Calculated properties

Si-Si bond oxidation by H2O2 in water (silicon cluster model Si(SiH3)(OH)2-SiH3), 4 further explicit waters, etchant at 1 mol/L, multistep oxidation | ωB97M-V/C-PCM//B3LYP-D4 (remark: this method missed its lab check) | activation free energy at 25 °C (largest rise from the reactants or any earlier minimum) 94.7 kJ mol⁻¹ | per-bond log10 TST rate (rate in s⁻¹) for 1 M etchant at T = 25 °C -3.8
aqueous cleavage of the Si-O bond of Si(C(CH3)3)(CH3)2-OSiH3 (a cluster model of a silylated oxide or low-k film) by H3PO4, 3 further explicit waters, etchant at 1 mol/L, direct path with no adduct | ωB97M-V/C-PCM//B3LYP-D4 (remark: this method missed its lab check) | activation free energy at 25 °C (largest rise from the reactants or any earlier minimum) 136.5 kJ mol⁻¹ | per-bond log10 TST rate (rate in s⁻¹) for 1 M etchant at T = 25 °C -11.1
aqueous oxidation of the Si-Si bond of Si(OH)3-SiH2CH3 (a cluster model of carbon-doped silicon) by H2O2, 3 further explicit waters, etchant at 1 mol/L, multistep oxidation | ωB97M-V/SMD//B3LYP-D4 (remark: this method missed its lab check) | activation free energy at 25 °C (largest rise from the reactants or any earlier minimum) 104.8 kJ mol⁻¹ | per-bond log10 TST rate (rate in s⁻¹) for 1 M etchant at T = 25 °C -5.6 | base-10 logarithm of the second-order rate constant per bond in L/(mol·s) from the Eyring equation at 25 °C and infinite dilution -5.6
the aqueous cleavage of the Si-Si bond of SiF3-SiH2OH (a cluster model of silicon) by HF2⁻, 3 further explicit waters, etchant at 1 mol/L, associative path | r2SCAN-D4/SMD//B3LYP-D4 (remark: this method missed its lab check) | activation free energy at 25 °C (largest rise from the reactants or any earlier minimum) 63.8 kJ mol⁻¹ | per-bond log10 TST rate (rate in s⁻¹) for 1 M etchant at T = 25 °C 1.6